Crystal  Case  Method  Result
[BOF2(OH)]²⁻(aq)  tetrahedral, singlet  B3LYP-D4/C-PCM with no outer waters  interatomic distance between bonded boron and fluorine atoms 1.515 angstrom; B–oxo bond length 1.363 angstrom; boron–hydroxide bond length 1.492 angstrom
[BF(OH)2](aq)  trigonal planar, singlet  B3LYP-D4/C-PCM with no outer waters  interatomic distance between bonded boron and fluorine atoms 1.351 angstrom; boron–hydroxide bond length 1.356 angstrom